First-principles data

Formula & Space group & Case & Method & Remark & Result \\
\hline
Sr3Pd7Pt2 & #166 & - & DFT-r2SCAN & - & EFG tensor eigenvalue Vzz for Pt -6.74 ×10²¹ V/m²; asymmetry parameter η of the Pt EFG tensor 0.00 \\
zinc(0001)/TaN-terminated ditantalum nitride (11−21) interface & - & - & r2SCAN+rVV10 & - & adhesion work (no more than twice the surface energy of the metal) 1.41 J/m² \\
BiMg2FeO6 & #146 & - & r2SCAN+SOC & - & local orbital moment on Fe with [0.38 1 −0.01] as the spin quantisation axis 0.015 μ_B; local orbital moment on Fe with [1 0.18 0.33] as the spin quantisation axis 0.015 μ_B \\
Sr3MgPtO6 & #167 & antisite magnesium on the platinum sublattice (Mg_Pt), in the growth that favours it most & r2SCAN with HSE06 band edges & - & energy of defect formation with the Fermi level at the gap centre 0.00 eV \\
NaSn3SbTe5 & #160 & - & r2SCAN+rVV10 & - & EFG tensor eigenvalue Vzz for Sb 0.091 ×10²¹ V/m²; asymmetry parameter η of the Sb EFG tensor 0.00 \\
lanthanum bismuthide (100) (Fm-3m) with a niobium arsenide (001) (I41md) overlayer & - & - & r2SCAN+rVV10 & the work of separation and contact potential missed their lab checks & work of separation W_sep 0.80 J/m²; shortest film–substrate distance 2.98 angstrom; work function difference (NbAs minus LaBi) 0.66 eV \\
CuCdGaS3 & Cm & - & DFT-r2SCAN & - & root mean square displacement (RMSD) of Cu along the crystallographic a axis at 298 K 0.138 angstrom; root-mean-square displacement of copper atoms along b at 298 K 0.122 angstrom; square root of the c-axis mean-square displacement (MSD) of Cu at 298 K 0.133 angstrom; root mean square displacement (RMSD) of Cd along the crystallographic a axis at 298 K 0.118 angstrom; root-mean-square displacement of cadmium atoms along b at 298 K 0.124 angstrom; square root of the c-axis mean-square displacement (MSD) of Cd at 298 K 0.119 angstrom \\
La2Ni12Cu5 & #166 & - & r2SCAN+SOC & - & MAE per unit volume 0.23 MJ/m³; E_MCA 0.030 meV per magnetic atom \\
Y2Pt4AuGe3 & #115 & - & DFT-r2SCAN & - & EFG tensor eigenvalue Vzz for Au -15.7 ×10²¹ V/m²; asymmetry parameter η of the Au EFG tensor 0.00; unsigned quadrupole coupling constant (QCC) of Au 207 MHz; maximum gold nuclear quadrupole resonance (NQR) frequency 104 MHz \\
KPtPaSe3 & #63 & - & r2SCAN+rVV10 shifted to the HSE06 gap & - & optical absorption edge at 10 μm⁻¹ (direct transitions only) 2.11 eV \\
Ni(CO3)(O2) & P1 & - & r2SCAN+U+rVV10 shifted to the HSE06 gap & - & n(0) 1.73; electronic part of the relative permittivity (εel) 3.01; n(589 nm) 1.78; birefringence in the long-wavelength limit 0.305; Δn at 589 nm 0.344; Abbe number 17 \\
Al0.7Ta0.3O1.8 gate dielectric on Si3Ge & - & - & DFT-r2SCAN & a learned potential made the glass; this method failed its lab check & insulator mass density ρ 4.653 g cm⁻³; ε∞ of the gate dielectric 3.093 \\
VCr3Ir12 & #123 & - & r2SCAN+SOC & - & MAE per unit volume 0.44 MJ/m³; E_MCA 0.20 meV per magnetic atom; anisotropy field 4.8 T; magnetic hardness parameter κ 3.22 \\
LaInOSe2 & #39 & neutral lanthanum vacancy (V_La), La-rich & DFT-r2SCAN & - & formation energy of the unrelaxed defect 13.67 eV \\
CsCdAuSe2 & #67 & - & r2SCAN+rVV10 & - & EFG tensor eigenvalue Vzz for Au -47.7 ×10²¹ V/m²; asymmetry parameter η of the Au EFG tensor 0.43; unsigned quadrupole coupling constant (QCC) of Au 631 MHz; maximum gold nuclear quadrupole resonance (NQR) frequency 325 MHz \\
Li2Cr2PaO7 & #8 & - & r2SCAN+U & - & spontaneous magnetization 0.44 T \\